Calculated properties

The etch step (*Si)2(*SiF)SiF + F2(g) → (*Si)(*SiF)SiF2 + *SiF (F2 breaking the Si-Si back bond; biaxially strained by +2%) on Si(100)-(2×1), with one F on each dimer atom (1.23 nm² cell) was studied in r²SCAN+rVV10, where its change in the cell's outward dipole (after the step, with any gaseous product gone, from the surface before the step) equals -0.08 e Å.
The etch step (*N)2SiF2 + HCl(g) → (*N)SiClF2 + *NH (HCl breaking the Si-N back bond; once the site has reacted with 1 HF) on NH2/NH-terminated a-Si3N4 (4.3 NH2 nm⁻², 4.3 NH nm⁻²) (at the silicon atom that originally has 1.59 and 1.61 Å Si-F bonds and 1.73 and 1.75 Å Si-N bonds, losing the 1.73 Å bond, 1.16 nm² per cell) was studied in r²SCAN+rVV10 (remark: its edge-sharing tetrahedra may be unusually reactive; one patch of a glass that a learned potential made; one site of one small amorphous model; the surface is metastable, as it has a lower form), where its change in the cell's outward dipole (with the products adsorbed, from the surface before the step) equals -0.05 e Å.
Within r²SCAN+rVV10, the etch step (*Ge)2Si(OH)2 + H2O(g) + H2O(g) → (*Ge)Si(OH)3 + *GeH + H2O(g) (H2O breaking the Si-Ge back bond, with a second H2O as the proton's relay; once the site has reacted with 1 H2O) on H-terminated Si0.5Ge0.5(100)-(2×1) with one H per dimer atom (at the silicon atom that originally has 1.64 and 1.65 Å Si-O bonds and 2.38 and 2.39 Å Si-Ge bonds, losing the 2.38 Å bond, 1.22 nm² per cell) (remark: one random arrangement of the alloy) is found to have a change in the cell's outward dipole (after the step, with any gaseous product gone, from the surface before the step) of -0.12 e Å.
The etch step (*NH)2(*O)SiF + HCl(g) → (*NH)2SiClF + *OH (HCl breaking the Si-O back bond; NH in place of two of the site's O neighbours) on α-cristobalite SiO2(101) with 4.9 single silanols per nm² (1.63 nm² cell) was studied in r²SCAN+rVV10, where its change in the cell's outward dipole (with the products adsorbed, from the surface before the step) equals -0.32 e Å.
The etch step *SnF + *O + HF(g) + HF(g) → *SnF-F + *O-H + HF(g) (HF splitting its H-F bond over SnF and O, with a second HF as the proton's relay) on fluorinated rutile SnO2(110), with 4.7 terminal F and 4.7 bridging F per nm² (A_cell = 1.29 nm²) was studied in r²SCAN+rVV10 (remark: sensitive to the slab's thickness; the saddle covers only a later part of the step), where its change in the cell's outward dipole (at the transition state, from the surface before the step) equals 0.10 e Å.
Within r²SCAN+rVV10, the reaction HfCl4 → HfCl3* + Cl* (dissociative adsorption) on bare amorphous Al2O3 (1.11 nm² cell) (remark: one patch of a glass that a learned potential made) is found to have a change in the cell's outward dipole (with the products adsorbed, from the surface before the step) of 0.05 e Å.
The etch step (*Ge)2(*GeCl)GeCl + H2O(g) + H2O(g) → (*Ge)2(*GeCl)Ge(OH) + HCl(g) + H2O(g) (H2O replacing Cl, with a second H2O as the proton's relay) on Cl/Ge(100)-(2×1) with Cl-Ge-Ge-Cl dimers (A_cell = 1.28 nm²) was studied in r²SCAN+rVV10, where its change in the cell's outward dipole (after the step, with any gaseous product gone, from the surface before the step) equals 0.08 e Å.
The etch step *ZrF4 + *O + HF(g) + H2O(g) → *ZrF4-F + *O-H + H2O(g) (HF splitting its H-F bond over ZrF4 and O, with H2O as the proton's relay) on fluorinated monoclinic ZrO2(-111), with 18.0 F per nm² (at a site with one Zr that starts bonded to O at 1.97, O at 1.99, O at 2.24, F at 2.02, F at 2.07, F at 2.16 and F at 2.36 Å, 1.33 nm² cell) was studied in r²SCAN+rVV10 (remark: the surface is metastable, as it has a lower form), where its change in the cell's outward dipole (after the step, with any gaseous product gone, from the surface before the step) equals -0.10 e Å.
Within r²SCAN+rVV10, the etch step Cl2(g) → Cl (on 1 Mg) + Cl (on 1 O) (Cl2 breaking its Cl-Cl bond) on pristine MgO(100) (A_cell = 1.41 nm²) is found to have a change in the cell's outward dipole (with the products adsorbed, from the surface before the step) of -0.93 e Å.
Within r²SCAN+rVV10, the etch step *NH + HBr(g) → Br (on 1 Al) + *NH-H (HBr splitting its H-Br bond) on AlN(10-10), with one F on each top Al and one H on each top N (0.93 nm² cell) is found to have a change in the cell's outward dipole (with the products adsorbed, from the surface before the step) of -0.10 e Å.
The reaction P2(g) → P2* (adsorption of a growth species) on GaP (001) 2x2 with H surface termination (one H on each dimer, 1.18 nm² cell) was studied in r²SCAN+rVV10, where its change in the cell's outward dipole (with the molecule adsorbed, from the slab before adsorption) equals -0.08 e Å.